First-principles data

crystal  space group  system  method  mean atomic volume [Å3/atom]
ordered PbS0.4Se0.6  R-3m  +1% uniaxial strain along [11-20]  LDA  26.1